With mBEEF, we obtain for Bi substituting for W in WCrO4 (space group Cmmm) (1 in 4) (remark: not the ground state; doubtful: it includes the strain energy of another functional's geometry) a substitutional energy of 2.94 eV.